Simulation summary

When the recoil ejection of Sn from the surface of clean (110) face of rutile SnO$_2$ (Sn atom 1.59 Å below the topmost atom, with 5 Sn-O bonds to the surface, 16.08 eV recoil along the outward surface normal, 1.29 nm² cell, 0 K, single trajectory) is calculated with r²SCAN molecular dynamics, the maximum restoring force on the Sn atom is 4.32 eV/Å, the upward displacement of the Sn atom at maximum force is 0.69 Å, the trajectory angle to the surface normal upon detachment of the tin is 0 deg, the in-plane kinetic energy of Sn on leaving the surface is 0.00 eV, the substrate kinetic energy as the tin atom escapes from the surface is 1.09 eV and the displacement of the most displaced slab atom as the tin atom clears the surface is 0.93 Å.